First-principles data

When cubic Ni2MnGe (Fm-3m) (in the unit cell of MnNi2Sb) is calculated with LDA, the magnetic moment is 1.04 μB/atom.